We ran r2SCAN+rVV10 on the (110) surface of cubic TiRhCoZn (F4̄3m) (10.4 Å film) and found that its workfunction is 4.63 eV.

We ran r2SCAN on tetragonal PdPtNi₂GeTi (P4mm) and found that its theoretical band-gap energy is 0.00 eV.

We ran PBEsol on the (001) surface of orthorhombic HfAs (Cmcm) (10.9 Å film) and found that its E_surf is 2.01 J m-2.

When a Ti_Nb⁰ center in rhombohedral TiNb₂Ru₄Al (R3̄m) (32-atom cell, from the pure elements) is calculated with PBEsol, the formation energy E_f is -1.17 eV.

We ran PBEsol on the (101) surface of MnAl (P4/mmm) (6.4 Å film) and found that its workfunction is 4.68 eV.

When a freestanding sheet of monoclinic ordered GaSe₀.₇₅S₀.₂₅ (C2/m) (2 layers) is calculated with LDA, the IP is 5.66 eV.

We ran v2-sregTM on the (001) surface of cubic CoSeS (P2₁3) (11.1 Å film) and found that its electronic density of states near the Fermi level (within about 0.2 eV) is 0.622 states/eV per atom.

We ran HSE06 on cubic RhAsS (P2₁3) and found that its median optical excitation energy is 4.494 eV.

When the (001) surface of tetragonal WRu₂ (I4₁/amd) (17.6 Å film) is calculated with WC, the electronic density of states near the Fermi level (within about 0.2 eV) is 0.851 states/eV per atom.

When orthorhombic Ta₄NbMo (Amm2) is calculated with PET-OMAD-S (machine-learned potential), the incompressibility is 180 GPa.

When the (110) surface of cubic NbMo (Fd3̄m) (9.0 Å film) is calculated with HISS (remark: doubtful), the electronic density of states near the Fermi level (within about 0.2 eV) is 0.687 states/eV per atom.

We ran PBEsol on the (100) surface of tetragonal CaPtSiGe₂ (I4mm) (4.4 Å film) and found that its electronic density of states near the Fermi level (within about 0.2 eV) is 0.716 states/eV per atom.

We ran HSE06 on a neutral Pt-on-Ag antisite (next to 2 Ag and 10 Pt) in Pt13Ag3 (Amm2) (32-atom cell, Pt-rich) (remark: doubtful: it includes the strain energy of another functional's geometry) and found that its formation energy E_f is 0.20 eV.

When the (110) surface of TiRuRhAl (F-43m) (10.6 Å film) is calculated with r2SCAN-L (remark: doubtful: it includes the strain energy of another functional's geometry), the E_surf is 2.44 J m-2.

When monoclinic BiPTe₃ (C2/m) is calculated with HSE06+D3(BJ), the theoretical band-gap energy is 0.58 eV.

We ran PBEsol on hexagonal CoMg₈ (P6̄2m) and found that its electronic density of states near the Fermi level (within about 0.4 eV) is 0.587 states/eV per atom.

We ran HSE06 on a neutral Se vacancy (site 2 of 5) in Ta2Mo2Se5Te3 (P3m1) (36-atom cell, from the pure elements) (remark: doubtful: it includes the strain energy of another functional's geometry) and found that its formation energy E_f is 3.24 eV.

When orthorhombic Ca₃SO₅ (Imm2) is calculated with RPA@r2SCAN, the formation enthalpy is -2.10 eV per atom.

When the (010) surface of orthorhombic Zr₃TiVN₅ (Imm2) (4.4 Å film) is calculated with r2SCAN (remark: not the ground state), the magnetic moment per atom is 0.20 μB per atom.

When a freestanding sheet of monoclinic Mo₂S₂SeTe (C2/m) (3 layers) is calculated with HSE06+D3 (remark: doubtful), the IP is 5.01 eV.

We ran r2SCAN+D3(BJ) on trigonal Ta₆S₁₁Br (P3) (far pair) and found that its electronic density of states near the Fermi level (within about 0.4 eV) is 0.512 states/eV per atom.

When the (110) surface of tetragonal BaPdZnSb₂ (P4/nmm) (7.1 Å film) is calculated with r2SCAN (remark: doubtful: it includes the strain energy of another functional's geometry), the E_surf is 0.63 J m-2.

We ran PBEsol on RuCo8 (I4/mmm) and found that its formation enthalpy is 0.10 eV per atom.

We ran r2SCAN on the (100) surface of tetragonal BaFeP (P4/nmm) (17.1 Å film) and found that its E_surf is 1.02 J m-2.